First-principles data

## Y2AuPd3 (space group P4mm)
r²SCAN results
lattice constant a: 3.616 Å
lattice constant c: 8.965 Å
density: 9.831 g/cm³
mean distance to the nearest neighbour: 2.939 Å
shortest distance from Au to its first shell of neighbours: 2.957 Å
longest distance from Au to its first shell of neighbours: 3.015 Å